First-principles data

Calculations on orthorhombic Rh2PdNi3Ca6 [No. 71] with DFT (LDA) yield a density of states within about 0.4 eV of the Fermi level of 0.476 states/eV per atom and an energy of mixing from Ca2NiPd and Ca2NiRh in the Fm-3m structure of 3.095 meV/atom.
Calculations on WC-type MoC (+3% (10-10) biaxial strain) with DFT-PBEsol yield a lowest optical phonon at the zone centre (negative if imaginary) of 463.7 cm⁻¹.
Calculations on tetragonal Al2CuLiTe4 [No. 82] with DFT-PBEsol yield a lowest optical phonon at the zone centre (negative if imaginary) of 50.50 cm⁻¹, a mean electronic relative permittivity of 8.146, a long-wavelength refractive index (mean over directions) of 2.854 and a birefringence (extraordinary less ordinary index) of 0.000.
With DFT-PBEsol, we obtain for Cd4Mg2STe5 [P3m1] a bulk modulus of 41 GPa.
With PET-OMat-S (machine-learned potential), we obtain for B2PSb [R3m] a volume of 15 Å³/atom.
Calculations on wurtzite MnTe with r²SCAN+rVV10 (remark: not the ground state) yield a net magnetic moment of 2.5 μB/atom.
Calculations on trigonal Cd3LuY2 [No. 164] with DFT (r2SCAN) yield a formation energy of -0.4 eV/atom.
With DFT-PBEsol, we obtain for monoclinic Ge4Sn2S4TeSe [No. 8] (biaxially strained by -1.5% in the (001) plane, cell otherwise fixed) a mean distance to the nearest neighbour of 2.656 Å, a shortest distance from Ge to its first shell of neighbours of 2.567 Å and a longest distance from Ge to its first shell of neighbours of 2.945 Å.